Computed values

Q: What does rMS-RPBEl give for a neutral native Ta interstitial in Br6Cs2Ta [Fm-3m, no. 225] (supercell of 36 atoms)?
A: The density of states within about 0.4 eV of the Fermi level is 0.654 states/eV per atom.

Task: estimate the HSE06 hybrid DFT result for neutral antisite Ir on the vanadium sublattice in Ir2VW [P4/mmm, no. 123] (supercell of 32 atoms).
Answer: density of states within about 0.4 eV of the Fermi level 0.460 states/eV per atom

Task: estimate the DFT-LDA result for ordered Ga0.5Al0.5Sb0.5P0.5 [Pm, no. 6].
Answer: formation energy -0.25 eV/atom

Q: What does r2SCAN meta-GGA give for B2Rh2Sr [Fddd, no. 70]?
A: The density of states within about 0.2 eV of the Fermi level is 0.181 states/eV per atom.